First-principles data

Hf6C [P-31m], Si substituting for C, 1 in 4 by PET-OMat-S (machine-learned potential) -> substitution energy 2.82 eV
Ba2NbN3 [C2/c, No. 15] by PBEsol+DMFT -> maximum long-time d-shell magnetic moment in the paramagnetic phase 0.058 Bohr magnetons, instantaneous d-shell moment (maximum over sites) 1.582 Bohr magnetons
Mg3HgZn2S6 [Cm, No. 8], indium substitutional on magnesium (In_{Mg}) (site 2 of 3), 1 of 9 replaced by HSE06 -> calculated largest energy gap near the Fermi level 2.422 eV, calculated energy of the lowest unoccupied state relative to the highest occupied state 0.000 eV
Fr4OCl2 (100) [I4/mmm, No. 139], d_slab = 11.6 Å by r²SCAN -> VBM depth below vacuum 2.08 eV
La8Ge3Se5 [R-3m, No. 166], neutral selenium vacancy (V_{Se}) (site 2 of 3), periodic cell with 32 atoms by r²SCAN -> mean density of states in a window of roughly ±0.4 eV centred on E_F 0.367 states/eV per atom
La5Si2O12 [C2/m, No. 12] by PBEsol -> D_calc 5.853 g/cm^3, average nearest-neighbor distance 2.075 Å, a 12.58 Å, length of lattice vector b 5.777 Å, c-axis lattice parameter 7.706 Å, angle between the a and c axes of the conventional cell 107.2 degrees
Ca3SiO [Imma, No. 74], arsenic substitutional on oxygen (As_{O}), 1 of 6 replaced by HSE06 (remark: doubtful: it includes the strain energy of another functional's geometry) -> substitution energy 6.60 eV
Cu3NiAl4 [P4/mmm, No. 123] by optB88-vdW -> formation energy per atom -0.29 eV per atom
Pb4SSe3 [Pmm2], In substituting for Pb (site 3 of 3), 25% In by r2SCAN+rVV10+SOC -> calculated energy of the lowest unoccupied state relative to the highest occupied state 0.000 eV
Bi2Sb2S3Se3 [Pmc21], sheet, 2 layers by rVV10 -> calculated minimum direct band gap 1.016 eV
TaPd [P4/nmm, No. 129], scandium substitutional on tantalum (Sc_{Ta}), 1 of 16 replaced by HSE06 -> mean density of states in a window of roughly ±0.4 eV centred on E_F 0.356 states/eV per atom
Sc3Pd12Sn [P4/mmm, No. 123], neutral palladium vacancy (V_{Pd}) (site 2 of 5), 32-atom supercell, elemental reference states by PBEsol -> ΔE_f 1.28 eV
RaCd2As2 (11-20) [P-3m1, No. 164], d_slab = 4.5 Å by PBEsol -> surface energy per unit area 0.53 J m⁻²
ordered Sn0.4Si0.2Ge0.4 (100) [C2/m, No. 12], d_slab = 9.4 Å by TM (remark: doubtful: it includes the strain energy of another functional's geometry) -> surface energy per unit area 0.71 J m⁻²
Tl3Cd2I7 (010) [Pbam, No. 55], d_slab = 7.4 Å by r²SCAN (remark: doubtful: it includes the strain energy of another functional's geometry) -> surface energy per unit area 0.11 J m⁻²
IrPt4Pd3 (100) [I4/mmm, No. 139], d_slab = 5.8 Å by HSE06 -> calculated band gap 0.00 eV
As2Se3 [C2/m, No. 12], rhodium substitutional on arsenic (Rh_{As}) (6-fold site), 1 of 12 replaced by DD-RSH-CAM -> calculated largest energy gap near the Fermi level 1.024 eV, calculated energy of the lowest unoccupied state relative to the highest occupied state 1.024 eV; vs measured: undoped As2Se3 (amorphous): optical gap 1.76 eV (300 K, liquid quenched)
Nb2CSe2, P substituting for C in a sheet, 1 in 9 by LDA (remark: doubtful: it includes the strain energy of another functional's geometry) -> substitution energy 0.26 eV
K2NaRhF6 [Fm-3m, No. 225], ruthenium substitutional on rhodium (Ru_{Rh}), 1 of 4 replaced by vdW-DF2 -> net spin magnetic moment per cell 1 Bohr magnetons, highest spin magnetic moment among all atomic sites 0.800 Bohr magnetons
LaCoPO [P4/nmm], (100) surface, 9.7 Å film by LDA -> net spin moment 0.00 μ_B/atom
Ta2MoZn [P4/mmm, No. 123], neutral tantalum on the zinc site (Ta_{Zn}), periodic cell with 32 atoms by HSEsol -> mean density of states in a window of roughly ±0.4 eV centred on E_F 0.415 states/eV per atom
Pd2BiO4 [P-1, No. 2], platinum substitutional on palladium (Pt_{Pd}) (site 3 of 4), 1 of 8 replaced by r²SCAN -> mean density of states in a window of roughly ±0.4 eV centred on E_F 0.236 states/eV per atom
Cs2PoCl2Br4 [I4/mmm, No. 139] by PBEsol -> bulk modulus B 11 GPa
fluorite-type PtSn2 (110), d_slab = 9.1 Å by MACE-MPA-0 (machine-learned potential) -> surface energy per unit area 0.61 J m⁻²
Mg3BN3 (110) [P4/mmm, No. 123], d_slab = 8.7 Å by HSE12s -> CBM depth below vacuum 2.79 eV
Cs2PdS2 (010) [Cmc21, No. 36], d_slab = 12.5 Å by HSE06 -> calculated band gap 1.66 eV
HfSnO4 [Pnc2, No. 30] by PBEsol -> formation energy per atom -2.69 eV per atom
Bi2Pd [Fm-3m, No. 225], neutral palladium on the bismuth site (Pd_{Bi}), periodic cell with 24 atoms by SCAN -> mean density of states in a window of roughly ±0.4 eV centred on E_F 0.459 states/eV per atom
ScRh2Pt [P4/mmm, No. 123], hafnium substitutional on scandium (Hf_{Sc}), 1 of 8 replaced by SCAN+rVV10 (remark: doubtful: it includes the strain energy of another functional's geometry) -> substitution energy -0.63 eV
Ta3B2 [P4/mbm], Cl substituting for B, 1 in 12 by r²SCAN -> a 6.223 Å, c-axis lattice parameter 3.312 Å, average distance from the impurity site to its closest neighbour 2.452 Å, ΔV_atom/V_atom 2.073 %
Ga2Al3P5 [I-4m2], Ge substituting for P (site 1 of 3), 1 in 25 by r²SCAN -> substitution energy 2.47 eV
ordered Sn0.25Ge1.75Te [Cm, No. 8] by rVV10 -> V/N 30.2 Å³ per atom